r²SCAN+rVV10 gives a C atom (bonded to 3 H and N; one of 6 alike) of intact adsorbed HfCp(NMe2)3 on bare, unpassivated (111) Cu₂O (θ = 0.81 nm⁻²) (remark: another termination may be more stable; the surface is metastable, as it has a lower form; partly dissociated, with a bond stretched by over 18%) a shortest bond length C-H of 1.09 Å, a longest bond length C-H of 1.10 Å, a bond length C-N of 1.48 Å and a height above the adsorbate-free surface's top heavy atom of 1.7 Å.